When Rb2Au2IBr5 in P1 is calculated with HSEsol (remark: doubtful: it includes the strain energy of another functional's geometry), the formation energy referenced to the C2/m phases of RbAuI3 and RbAuBr3 is -0.597 meV/atom.